DFT results

Rb₂KTa₂NbO₉ (P3m1, No. 156) | PBEsol | bulk elastic modulus 140 GPa
Ti₂TaAlIr₄Co₈ (Fmm2, No. 42) | GAM | calculated electronic band gap 0.0 eV
Yb₃InC (Pm-3m, No. 221), Sn-for-In substitution, substituted fraction x = 1/8 | HSE06 | substitution energy E_sub -0.9 eV
La₂Cu₄As₂P (C222₁, No. 20) | HSE06 (remark: doubtful: it includes the strain energy of another functional's geometry) | enthalpy of mixing ΔH_mix from the I-4m2 end members La₂Cu₄P₃ and La₂Cu₄As₃ 14.81 meV atom⁻¹
Ti₂CrIr (Fm-3m, No. 225), Ag-for-Ir substitution, substituted fraction x = 1/8 | PBEsol+DMFT | largest paramagnetic-state d-shell local moment at long times 0.651 Bohr magnetons | largest instantaneous d-electron local moment 2.042 Bohr magnetons
Co₂AlSi₂ (P-3m1, No. 164), Re-for-Co substitution, substituted fraction x = 1/12 | r²SCAN | DOS within ~0.4 eV of E_F 0.386 states/eV per atom
CaRhIrSn2 (P4/nmm) | PBEsol (remark: without LO-TO splitting) | ω_max(Γ) 225 cm^-1
ordered Ba₀.₂₅Sr₀.₇₅O (Cmmm, No. 65), Y-for-Ba substitution, substituted fraction x = 1/4 | MACE-MPA-0 (machine-learned potential) | substitution energy E_sub -2.1 eV
Hf₃TiSe₆Te₂ (P2/m, No. 10), S-for-Te substitution, substituted fraction x = 1/4 | OFR2 (remark: doubtful: the cells may differ in a second way, such as a distortion that only some of them made, so their differences needn't come from the stated change) | DOS within ~0.4 eV of E_F 0.233 states/eV per atom
Pd₆BC (P312, No. 149) | WC | DOS within ~0.4 eV of E_F 0.425 states/eV per atom
Zr₂Ni₁₂Si₇ (P-3, No. 147), As-for-Si substitution (6-fold site), substituted fraction x = 1/14 | HSE06 | substitution energy E_sub 0.4 eV
TaSi7C8 (Cm), neutral Si-on-C antisite (site 2 of 8), 32-atom cell | HSE06 | DOS within ~0.4 eV of E_F 0.058 states/eV per atom
Fe4Si7Ge (Imm2) | AM05 (remark: doubtful: it includes the strain energy of another functional's geometry) | enthalpy of mixing ΔH_mix from the P42/mnm end members FeGe₂ and FeSi₂ 8.140 meV atom⁻¹
MgSn4ZnO6, neutral Sn vacancy (site 1 of 4) in a sheet, 36-atom cell | vdW-DF2 (remark: doubtful) | CBM depth below vacuum 4.8 eV
kotulskite (PdTe) | SOGGA | E_f -0.4 eV per atom [measured: formation enthalpy -37.7 kJ/mol, or -0.195 eV/atom (kotulskite, 298.15 K)]
Ta₅Nb₂Ni₆, (10-11) thin film, thickness ≈ 8 Å, indices referred to the ordered cell, V substituted for the outermost Nb | HSE06 | DOS within ~0.2 eV of E_F 0.704 states/eV per atom
HfVS₂Te₂ (P2/m, No. 10), Sb-for-Te substitution, substituted fraction x = 1/8 | HSEsol | total spin magnetic moment of the cell 5.987 Bohr magnetons | highest spin magnetic moment among all atomic sites 1.729 Bohr magnetons
Zr3C2 (R-3m), (11-20) surface, 5.0 Å film | r2SCAN+SOC | vacuum work function 3.1 eV
ordered Sr₀.₂₅Ca₀.₇₅Ag (P4/mmm, No. 123) | PBEsol | DOS within ~0.4 eV of E_F 0.665 states/eV per atom
TaMo₃ReS₁₀ (Cm, No. 8), 2D sheet, thickness of 2 layers | rVV10 (remark: doubtful) | CBM depth below vacuum 5.0 eV
ordered Sn₀.₁₂₅Si₀.₈₇₅C (Fmm2, No. 42), In-for-Si substitution (site 1 of 3), substituted fraction x = 1/14 | LDA (remark: doubtful) | total spin magnetic moment of the cell 0.002 Bohr magnetons | highest spin magnetic moment among all atomic sites 0.000 Bohr magnetons
Mg₂Sc₂Ag₃ (10-11) surface (R-3m, No. 166), 8.1 Å slab | HSE12s | vacuum work function 3.5 eV
Hf₂IrSi₂ (C2/m, No. 12) | HSE06 | DOS within ~0.4 eV of E_F 0.263 states/eV per atom
Mo₂S₂SeTe (Pm, No. 6), 2D sheet, thickness of 2 layers | rVV10 | CBM effective mass 0.62 m_0